| crystal | space group | method | energy of mixing from BiSbSTe2 and BiSbSSe2 in the C2/m structure [meV/atom] |
|---|---|---|---|
| Bi2Sb2S2TeSe3 | Cm | HSE06+D3(BJ) | -8.422 |